DFT results

| Formula | Space group | System | Theory | Remark | Result |
|---|---|---|---|---|---|
| hydroxylated monoclinic HfO2(001), with 7.6 bridging OH per nm² | - | F atom (bonded to Si, and to Hf of the surface) of intact adsorbed SiF4, coverage 0.95 per nm² | r²SCAN+rVV10 | - | interatomic distance between bonded F and Si atoms 1.82 angstrom; adsorbate–substrate bond distance d(F–Hf) 2.16 angstrom; height relative to the topmost heavy atom of the surface before adsorption 0.9 angstrom |
| clean α-Al2O3(0001) surface | - | F atom (bonded to Si) of intact adsorbed SiF2, surface coverage 0.73 nm⁻² | r²SCAN+rVV10 | partly dissociated, with a bond stretched by over 18%; at best metastable, as a reacted form is lower | interatomic distance between bonded F and Si atoms 1.61 angstrom; height relative to the topmost heavy atom of the surface before adsorption 2.2 angstrom |
| 4H-silicon carbide | P6_3mc, no. 186 | F-Sc pair (F_C–Sc_Si), 4H polytype, charge state 0, C1 symmetry, close to Cs | RPBE at r²SCAN's lattice | - | F-Si bond distance at the defect site 1.659 angstrom |